With transition-state theory on optB88-vdW//r2SCAN+rVV10, we obtain for the reaction HfI4 → HfI3* + I* at a full inhibitor layer of ethanol (bound by EtOH → C2H5O* + ½ H2; 6.7 per nm²), less one molecule per cell, on bare W(110) (1.48 nm² cell, gas at 10 Pa) (remark: not checked against measurements; from a constrained structure, not a true saddle; the inhibitors move aside, over an unknown barrier; the reference layer relaxed to a lower form; the top may be a constrained point on the way into the layer; with estimated vibrations) a lg(k/s⁻¹) for the reaction starting from the adsorbed state, 250 °C of 5.0, a common logarithm of the rate coefficient for the reverse process (per second) at 250 °C of 12.0 and a log10 of the forward turnover frequency in s⁻¹ at 250 °C, neglecting the reverse reaction of -3.7.

With transition-state theory on optB88-vdW//r2SCAN+rVV10, we obtain for the reaction RuCpEt(CO)2 → Ru(C5H5)Et(CO)* + CO* (RuCpEt(CO)2 = dicarbonyl(cyclopentadienyl)(ethyl)ruthenium) at a full inhibitor layer of butanethiol (bound by BuSH → C4H9S* + ½ H2; 5.7 per nm²), less one molecule per cell, on clean (0001) facet of Ru (in-plane cell area 1.57 nm², pressure of the gas 10 Pa) (remark: not checked against measurements; from a constrained structure, not a true saddle; the inhibitors move aside, over an unknown barrier; the top may be a constrained point on the way into the layer; with estimated vibrations) a lg(k/s⁻¹) for the reaction starting from the adsorbed state, 250 °C of -2.7.